1. V_Al with added H near the a-Al2O3/a-InGaZnO4 interface, 1.8 Å into the a-Al2O3 from interface 1: r2SCAN meta-GGA (remark: one site in one model; this method missed its lab check) O-H bond length (charge state -2) 0.989 Å, harmonic O-H stretch wavenumber (charge state -2) 3265 cm-1, anharmonic O-H stretch wavenumber (charge state -2) 2940 cm-1, harmonic O-D stretch wavenumber (charge state -2) 2377 cm-1, anharmonic O-D stretch wavenumber (charge state -2) 2208 cm-1
2. m-ZrO2, W at the Zr position, charge 0, spin 1, about C1 symmetry, nucleus: O with 1 W at 2.12 Å and 3 Zr at 2.15 to 2.26 Å, 2.12 Å from the atom with the most spin: DD-PBE0 on HSE06 geometries isotropic ¹⁷O hyperfine coupling a -0.33 MHz, axial ¹⁷O hyperfine coupling b (A∥ = a + 2b) -2.73 MHz, quadrupole coupling eQVzz/h of ¹⁷O -1.98 MHz, net spin on the atom (in its Voronoi cell) 0.059 electrons